DFT results

| compound | space group | system | method | remark | DOS near EF (about ±0.4 eV) [states/eV per atom] |
|---|---|---|---|---|---|
| Zr2SeTe3 | No. 156 | - | LDA | - | 0.520 |
| Si3C2Sn | No. 8 | - | r2SCAN | doubtful | 0.084 |
| LuCoGa5 | No. 123 | gallium-site tin (Sn_Ga) (3-fold site), 1 in 20 | r2SCAN | - | 0.304 |
| CoNi2PdSi8 | No. 25 | - | LDA | - | 0.229 |
| LaPd2Sb2 | No. 129 | - | WC | - | 0.399 |
| ZrTiS3Se | No. 156 | sulfur-site arsenic (As_S) (site 2 of 3), 1 in 12 | LDA | - | 0.325 |
| CoNi3Si2 | No. 26 | silicon-site germanium (Ge_Si) (next to 4 Co and 6 Ni), 1 in 8 | r2SCAN | - | 0.499 |
| PdSe2 | Pa-3 | Au substituting for Pd, 1 in 8 | rSCAN | - | 0.543 |